Calculated properties

1. stepped V(110) surface with a single Zn adatom at a close-packed step: RPBE (remark: the same calculation in r2SCAN+rVV10 missed its lab check on metal adatoms; the program warned about an electronic state) adsorption energy at the step's foot, from the free atom (negative if bound) -1.438 eV
2. a single Zr adatom at a B step (with a triangular microfacet) of Ru(0001): r2SCAN+rVV10 (remark: this method missed its lab check on metal adatoms; the slab's magnetism may be an artefact) adsorption energy at the step's foot, from the free atom (negative if bound) -7.589 eV
3. a single Ir adatom at a close-packed step of Ag(100): RPBE (remark: the same calculation in r2SCAN+rVV10 missed its lab check on metal adatoms; the adatom is metastable, as it's lower once it enters or rearranges the surface) adsorption energy at the step's foot, from the free atom (negative if bound) -3.598 eV
4. one Co adatom at the A step of Zr(0001), the step with a square microfacet: r2SCAN+rVV10 (remark: this method missed its lab check on metal adatoms; functionals disagree on its spin; the slab's magnetism may be an artefact) adsorption energy at the step's foot, from the free atom (negative if bound) -5.129 eV